CsSnBrCl2 perovskite (No. 123) | PET-MAD-S 1.6 (machine-learned potential) (remark: without LO-TO splitting) | maximum zone-center phonon frequency (no LO-TO splitting): 72 cm^-1